TiIrAl$_5$ (P4/mmm, tetragonal), Ag$_{Ir}$ center, 1 out of 4
functional: PET-MAD-S 1.6 (machine-learned potential)
ΔE$_{sub}$: 3.2 eV

CoNi$_2$ (C2/c, monoclinic)
functional: GAM
remark: doubtful: it includes the strain energy of another functional's geometry
formation energy: 0.0 eV per atom

HgSnBi$_2$ (Fm$\bar{3}$m, cubic)
functional: r2SCAN+SOC
computed energy gap: 0.0 eV

YTi$_2$Co$_2$(100) surface (I4/mmm, tetragonal), film thickness 4.1 Å
functional: hybrid DFT (HSE06)
computed energy gap: 0.0 eV

wolframite-type GaTaO4 (P2/c)
functional: DFT-PBEsol
lowest zone-centre optic mode frequency (negative when imaginary): 113.3 cm⁻¹

RbNbCl6 (R-3), (11-20) surface, 14.1 Å film
functional: hybrid DFT (HSE06)
computed lowest direct band-gap energy E$_{dir}$: 3.429 eV

HfZr$_2$MoC$_4$(11$\bar{2}$0) surface (R3m, rhombohedral), film thickness 6.5 Å
functional: DFT (r2SCAN)
N(E) within ~0.2 eV of E$_F$: 0.353 states/eV per atom

Ru$_3$Rh(100) surface (Imm2, orthorhombic), film thickness 8.1 Å
functional: hybrid DFT (HSE06)
N(E) within ~0.2 eV of E$_F$: 0.948 states/eV per atom

RbBiF6 (R-3), neutral O interstitial, 24-atom cell, from the pure elements
functional: SevenNet-l3i5+D3(BJ) (machine-learned potential)
formation enthalpy: 2.0 eV

Hf$_2$Ti$_2$C$_3$N(11$\bar{2}$0) surface (R$\bar{3}$m, rhombohedral), film thickness 7.9 Å
functional: DFT (r2SCAN)
work function Φ: 3.6 eV

ordered In$_{0.2}$Al$_{0.8}$Sb(100) surface (I$\bar{4}$, tetragonal), film thickness 4.9 Å
functional: HISS+SOC
remark: doubtful: it includes the strain energy of another functional's geometry
surface energy γ: 1.0 J/m2

hafnium vanadate (Pa$\bar{3}$, cubic), C$_{O}$ center (next to 2 V), 1 out of 28
functional: optB88-vdW
computed largest E$_g$ near the Fermi energy: 1.050 eV
computed highest occupied to lowest unoccupied eigenvalue gap: 1.050 eV